Calculated properties

Compound, Space group, Case, Method, Volume [Å³/atom]
ZrGe2SiO8, C2, -, DFT-PBEsol, 17
tetragonal Mg₄SSeTe₂, "P4̄2m, #111", -, DFT-PBEsol, 29
Zr3Mo3Si2, R32, -1% biaxial strain in the (0001) plane, DFT-PBEsol, 16
monoclinic RuCoNi₂Si₈, "P2/m, #10", -, LAK, 14